Experimentally, Ba2YNbO6 (Fm-3m) has a = 8.436 Å and a density of 6.11 g/cm³. Calculations on Ba2YNbO6 (space group Fm-3m) with DFT-PBEsol yield a length of lattice vector a of 8.406 Å, a density ρ of 6.178 g/cm^3 and an average distance from each atom to its closest neighbor of 2.208 Å. With DFT-PBE, we obtain for BaAg$_2$ZrTe$_4$ (space group Cmm2) (+2% uniaxial strain along [100]) a length of lattice vector a of 8.995 Å, a b-axis lattice constant of 10.61 Å, a lattice constant c of 5.993 Å, a density ρ of 5.545 g/cm^3, an average distance from each atom to its closest neighbor of 2.851 Å and a d$_{min}$(Zr–first shell) of 2.731 Å. With DFT-PBE, we obtain for Rb$_2$Mn$_5$As$_4$ (space group Cmcm) a length of lattice vector a of 11.82 Å, a b-axis lattice constant of 6.855 Å and a lattice constant c of 11.89 Å. Calculations on ordered CdSnSe$_{1.5}$S$_{0.5}$ (space group I4/mmm) (at 1 GPa) with DFT-r2SCAN yield a length of lattice vector a of 5.791 Å, a lattice constant c of 11.43 Å, a density ρ of 6.337 g/cm^3 and an average distance from each atom to its closest neighbor of 2.832 Å. Calculations on RbAlPBr (space group Cc) (+0.5% biaxial strain in the (100) plane) with DFT-PBEsol yield a length of lattice vector a of 7.580 Å, a b-axis lattice constant of 12.09 Å, a lattice constant c of 5.932 Å, a density ρ of 2.960 g/cm^3, an average distance from each atom to its closest neighbor of 2.653 Å and a d$_{min}$(Rb–first shell) of 3.502 Å. With PBE+D3(BJ), we obtain for ordered In$_{0.5}$Ga$_{0.5}$Se (space group R3m) a length of lattice vector a of 3.894 Å, a lattice constant c of 24.34 Å, a density ρ of 5.339 g/cm^3, an average distance from each atom to its closest neighbor of 2.570 Å, a d$_{min}$(Ga–first shell) of 2.517 Å and a longest Ga–neighbour distance in the first coordination sphere of 2.616 Å. With DFT-PBE, we obtain for Sc$_9$V$_4$Fe (space group P6$_3$/mmc) a length of lattice vector a of 8.562 Å and a lattice constant c of 8.905 Å. Calculations on In3AuSn (space group Cm) (-2% uniaxial strain along [010]) with DFT-PBE yield a length of lattice vector a of 6.742 Å, a b-axis lattice constant of 3.642 Å, a lattice constant c of 11.03 Å, a density ρ of 8.326 g/cm^3, an average distance from each atom to its closest neighbor of 2.969 Å and a d$_{min}$(In–first shell) of 2.840 Å. Experiment gives unstrained SrHfO3 (perovskite) a density of 7.74 g/cm³ (from unit-cell volume). With DFT-PBE, we obtain for tetragonal SrHfO3 (space group I4/mcm) (-0.8% biaxial strain in the (001) plane) a length of lattice vector a of 5.733 Å, a lattice constant c of 8.360 Å, a density ρ of 7.594 g/cm^3, an average distance from each atom to its closest neighbor of 2.187 Å, a d$_{min}$(O–first shell) of 2.075 Å and a longest O–neighbour distance in the first coordination sphere of 2.090 Å. In the lab, unstrained TiO2 (tetragonal 4/mmm) shows a density of 4250 kg/m³ (single crystal). Calculations on TiO$_2$ (space group P3$_1$21) (-2% biaxial strain in the (0001) plane) with DFT-PBEsol yield a length of lattice vector a of 5.598 Å, a lattice constant c of 6.173 Å, a density ρ of 2.375 g/cm^3, an average distance from each atom to its closest neighbor of 1.808 Å, a d$_{min}$(O–first shell) of 1.808 Å and a longest O–neighbour distance in the first coordination sphere of 1.809 Å. Calculations on W4SSe7 (space group Pm) with PBE+D3(BJ) yield a length of lattice vector a of 5.652 Å, a b-axis lattice constant of 3.264 Å, a lattice constant c of 12.73 Å, a density ρ of 9.336 g/cm^3, an average distance from each atom to its closest neighbor of 2.503 Å and a lattice parameter β (conventional cell) of 90.01 degrees. With DFT-r2SCAN, we obtain for Ta$_6$NbC$_7$ (space group R-3m) (at 6 GPa) a length of lattice vector a of 3.143 Å, a lattice constant c of 53.88 Å, a density ρ of 13.65 g/cm^3, an average distance from each atom to its closest neighbor of 2.219 Å, a d$_{min}$(C–first shell) of 2.209 Å and a longest C–neighbour distance in the first coordination sphere of 2.234 Å.